rVV10 run on Nb₂O₅ (space group Pmmn) (remark: without LO-TO splitting) finished: top zone-centre optical mode = 940 cm⁻¹; vs measured: Nb2O5 (H, P2/m): highest zone-centre phonon 995 cm⁻¹ (298 K)
HSE06 run on NbCo2Zn (space group Fm-3m), +2.4% biaxial strain in the (001) plane, other dimensions held finished: calculated band gap Eg = 0.00 eV
HSE06 run on VGa (space group Cmcm) finished: volume = 13.9 Å³/atom
r²SCAN run on Hf₄Cr (space group I4/m), in the Hf₄W lattice (remark: without LO-TO splitting) finished: top zone-centre optical mode = 221 cm⁻¹
PBEsol run on SrO₂ (space group Cmcm), uniaxial strain ∥ [001]: +0.75% finished: calculated band gap Eg = 2.57 eV
optPBE-vdW run on Al₂In₂N₂PAs (space group Cm) finished: E_form = -0.29 eV/atom
PBEsol run on SrMgCu₂Si₂ (space group P-3m1) finished: density of states N(E) averaged over approximately EF ± 0.2 eV = 0.397 states/eV per atom, Hill shear modulus = 52.93 GPa, VRH Young's modulus = 129.3 GPa, elastic modulus C11 = 183.8 GPa, elastic modulus C12 = 46.27 GPa, elastic modulus C13 = 35.77 GPa
HSE06 run on ordered SrSe₀.₅S₀.₅ (space group P4/mmm) finished: calculated band gap Eg = 3.26 eV
PET-OMAD-S (machine-learned potential) run on CaIn2Sn2 (space group P-3m1) finished: E_form = -0.30 eV/atom
M05 run on ScGe₂GaSeS₄ (space group Cm), in the ScGe₂SbSeS₄ lattice finished: calculated band gap Eg = 1.36 eV
r²SCAN+D3(BJ)-ATM run on Tl2Ga2Se3Te (space group R3m), +1.6% biaxial strain in the (0001) plane finished: volume = 29.9 Å³/atom
optB88-vdW run on Ni₂PtAg₃Bi₆ (space group R-3) finished: calculated band gap Eg = 0.00 eV
r²SCAN run on Sc₂Zn₂AsSbO₂ (space group P4mm) finished: E_form = -1.75 eV/atom
mBEEF run on Zr₂PdN (space group P6₃/mmc) finished: E_form = -1.17 eV/atom
PET-OMAD-S (machine-learned potential) run on TiCu3 (space group Pmmn), -1% uniaxial strain along [100] finished: lowest optical phonon frequency at Γ (imaginary shown as negative) = 103.6 cm⁻¹
r²SCAN run on ordered Hg₀.₇₅Mg₀.₂₅S (space group P-43m) (remark: without LO-TO splitting) finished: top zone-centre optical mode = 329 cm⁻¹